Simulation summary

LC-ωPBE-D3(BJ)/SMD//B3LYP-D4 run on Ga–As bond cleavage in Ga(OH)2(H2O)-AsH2 (a cluster model of GaAs) by H3PO4 in aqueous solution, 2 added explicit waters, c(etchant) = 1 mol/L, via initial addition of the new group to the metal (remark: this method missed its lab check; the metal has fewer neighbors than in many solids, so may react far more easily than its film; the metal may hold too few waters; ωB97M-V's barriers on metals are below measured ones) finished: largest free energy barrier at 25 °C measured from the reactants or any preceding minimum = 50.1 kJ/mol, base-10 logarithm of the per-bond Eyring rate in s⁻¹ at 25 °C and an etchant concentration of 1 mol L⁻¹ = 4.0
B2GP-PLYP-D3(BJ)//ωB97X-D3(BJ) run on the gas-phase dissociative ionization e⁻ + MoCpH(CO)3 → MoCp(CO)3⁺ + H + 2 e⁻ (remark: not checked against measurements) finished: thermodynamic threshold energy at 0 K = 10.15 eV
DFT-LDA run on wurtzite GaN with B on 16.7% of the cation sites, (0001) film at +1% biaxial strain, one quasi-random Ga40B8N48 cell, uniform polarization reversal through the layered hexagonal structure (remark: not checked against measurements) finished: activation barrier for ferroelectric switching = 413.9 meV per formula unit, total energy change on polarization reversal with the dopant configuration frozen = 2.5 meV per formula unit
r2SCAN+rVV10 run on P4mm PbTiO3(001) slab between two SrO-terminated SrIrO3(001) electrodes held at the same potential, 17 cation planes thick, ending in TiO2, cubic perovskite SrIrO3 strained to fit the film, abrupt single-domain model, planes counted from the interface that the polarization points away from (remark: not checked against measurements) finished: layer-resolved out-of-plane cation–anion polar shift (cation layer 7) = 0.20 Å, layer-resolved out-of-plane cation–anion polar shift (cation layer 8) = 0.24 Å, layer-resolved out-of-plane cation–anion polar shift (cation layer 9) = 0.20 Å, layer-resolved out-of-plane cation–anion polar shift (cation layer 10) = 0.24 Å, layer-resolved out-of-plane cation–anion polar shift (cation layer 11) = 0.20 Å, layer-resolved out-of-plane cation–anion polar shift (cation layer 12) = 0.24 Å
transition-state theory on r2SCAN+rVV10 run on amorphous Si3N4 with 4.3×10¹⁴ cm⁻² NH2 and 4.3×10¹⁴ cm⁻² NH, reaction [C4H10O3Si]H* + MoO2Cl2 → [C4H10O3Si]MoO2Cl* + HCl at a full inhibitor layer of butyltrihydroxysilane (bound by Si(nBu)(OH)3 + NH2* → SiC4H11O3* + NH3; 3.4 per nm²), in-plane cell area 1.16 nm², pressure of the gas 10 Pa (remark: not checked against measurements; an unconfirmed saddle; its edge-sharing tetrahedra may be unusually reactive; one patch of a glass that a learned potential made; the slab has a lower form; with estimated vibrations) finished: activation energy of the reaction from the adsorbed state, from the local Arrhenius slope at 400 °C = 0.65 eV, log₁₀ of the Arrhenius prefactor for the surface reaction starting from the adsorbed state, in s⁻¹, at 400 °C = 13.2, lg(k/s⁻¹) for the reaction starting from the adsorbed state, 400 °C = 8.4, log10 of the reaction probability at 400 °C = -5.2
r2SCAN+rVV10 run on fluorinated wz-ZnO(10-10), 11.9 F nm⁻², reaction Zn* + F* + Hdmae(g) → Zn(dmae)* + HF(g) (dmae = 2-dimethylaminoethoxide) at a top Zn atom (originally bonded to 4 F and 1 O), surface unit cell of 1.34 nm² (remark: not checked against measurements; the surface is metastable, as it has a lower form) finished: ΔE_uptake of the ligand = -0.98 eV
r2SCAN+rVV10 run on tetragonal (P42/nmc) phase of Hf0.5Zr0.5O2 doped with Eu on 6.25% of cation sites, with 1.56% of the O sites vacant for charge compensation, fully relaxed, single Hf15Zr15Eu2O63 SQS (remark: not checked against measurements) finished: shortest axis of the pseudocubic unit cell = 5.098 Å, intermediate pseudo-cubic cell parameter = 5.104 Å, maximum pseudocubic lattice parameter = 5.179 Å
LAK on r2SCAN geometries run on amorphous In-Zn mixed oxide with a molar In-to-Zn ratio of 1:1, O atom (bonded to 3 In and 1 Zn; 2.79 Å from the defect) at an O vacancy (charge +2; the missing O was bonded to 4 In; nearest metals In at 2.3 Å, In at 2.3 Å, In at 2.3 Å, In at 2.5 Å and In at 3.3 Å) (remark: such values missed their lab check; a learned potential made the glass; the structure isn't a minimum in HSE06; includes a lasting rearrangement of the glass) finished: nuclear quadrupole coupling constant C_Q of ¹⁷O = 2.52 MHz
r2SCAN ΔSCF run on amorphous InGaZnO4 cooled from the melt at 3 K/ps, sample 4, generated by quenching, no defect introduced (remark: such values missed their lab check; a learned potential made the glass) finished: shift in mean XPS binding energy difference (O 1s − In 3d), referenced to crystalline In2O3 = 0.20 eV, shift of the average ΔBE (O 1s − Ga 2p) from its value in crystalline β-Ga2O3 = -0.19 eV, shift in mean XPS binding energy difference (O 1s − Zn 2p), referenced to crystalline ZnO = -0.38 eV
r2SCAN meta-GGA run on germanium, Cr(Ge), total magnetization (μB): 3 for q = -1, 4 for q = -2 (remark: one charge would lose its carrier to a band; this level is far from its measurements; such values missed their lab check) finished: reorganization energy in charge state -1, from the optimized geometry of charge state -2 = 0.03 eV, Huang-Rhys parameter for charge state -1, from the relaxed geometry of charge state -2 = 3.0, ħω_eff, charge state q = -1, along the -1/-2 configuration coordinate = 10 meV, reorganization energy in charge state -2, from the optimized geometry of charge state -1 = 0.01 eV, Huang-Rhys parameter for charge state -2, from the relaxed geometry of charge state -1 = 0.68, ħω_eff, charge state q = -2, along the -1/-2 configuration coordinate = 8 meV
rev-vdW-DF2 run on reaction Mo(OH)* + H* → Mo* + H2O* on Mo/N-terminated β-Mo2N(001) (remark: the saddle is only one stage's, and another may be higher; a much lower path may exist; DFT didn't follow the whole path) finished: r(Mo···O) of the scissile bond in the transition structure = 2.23 Å, O···H distance in the TS geometry (bond making) = 1.21 Å, abs(ν_imag) at the TS, rigid slab = 1154 1/cm, Q_ads^TS (Bader, net) = 0.09 e, change in forward activation energy on including zero-point energy = 0.06 eV
r2SCAN+rVV10 run on polar o-phase (Pca21) Hf0.5Zr0.5O2 (111) film with 5 layers of metal ions and vacuum on both sides, polarized along c, alternating planes of hafnium and zirconium, F⁻ attached to the positive face and fluorine substituted for oxygen on the negative face, 2 of each per 45 Å² (remark: not checked against measurements; includes the effect of the field from its faces' net charge; it may have no barrier to the lower form; only metastable) finished: surface excess stress per side of the slab, parallel to the 7.14 Å cell axis (negative if compressive) = 4.25 N/m, half the slab's total excess 2D stress perpendicular to the 7.14 Å lattice vector (tensile positive) = 2.64 N/m, magnitude of the excess shear force per unit length per face along the 7.14 Å cell edge = 1.51 N/m
r2SCAN+rVV10//rev-vdW-DF2 run on CH2NH adsorbed on Si-terminated HfSi(210) (axes b < c < a) (remark: the same calculation in rev-vdW-DF2 missed its lab check on binding energies) finished: adsorption Gibbs free energy ΔG_ads(T, p) at T = 200 °C and p = 10 Pa, harmonic approximation = -0.66 eV, adsorption Gibbs free energy ΔG_ads(T, p) at T = 300 °C and p = 10 Pa, harmonic approximation = -0.39 eV, adsorption Gibbs free energy ΔG_ads(T, p) at T = 400 °C and p = 10 Pa, harmonic approximation = -0.12 eV
ωB97X-D3(BJ) run on gas-phase reaction Si(CH3)3(NHSi(CH3)3) + Si(CH3)(OSiH3)3 → Si(CH3)4 + Si(CH3)3(NHSi(OSiH3)3), second reactant: a molecular model of a methyl; surface modeled: a low-k organosilicate finished: distance between the newly bonded Si and C atoms in the first product = 1.88 Å, Si–C Mayer bond order in the first product (new bond) = 1.12, Hirshfeld charge of Si in the first product = 0.39 e, r(Si–N) for the bond formed in the second product = 1.69 Å, Si-N Mayer BO (bond formed, product 2) = 1.25, Hirshfeld atomic charge of silicon at the reaction centre in the second product = 0.58 e
r2SCAN meta-GGA run on Cl_O in amorphous In-Ga-Zn-O (In:Ga:Zn = 2:3:1), on the oxygen site formerly bound to gallium at 1.86 Å, zinc at 2.05 Å and indium at 2.10 and 2.30 Å (remark: a learned potential made the glass; not checked against measurements; one site in one model; the ion has left its site, so it's more like an interstitial near a neutral vacancy) finished: (+/-) thermodynamic transition level below the conduction band edge = -0.48 eV
transition-state theory on rev-vdW-DF2//r2SCAN+rVV10 run on H-passivated Si(100)-2×1 with each dimer atom bonded to one H, Mo(CO)6 adsorbed, in-plane cell area 1.18 nm², pressure of the gas 10 Pa (remark: not checked against measurements) finished: log10 of the equilibrium fractional coverage by the intact molecule at 250 °C, ignoring reactions = -10.1